With r²SCAN, we obtain for a (10-10)-oriented surface of trigonal GaIn2La3 (P-3m1) (14.1-Å-thick slab) a work function of 3.03 eV. Calculations on a (100)-oriented surface of tetragonal MgSeO4 (I-4) (8.1-Å-thick slab) with vdW-DF3-opt1 yield an ionization potential of 8.89 eV.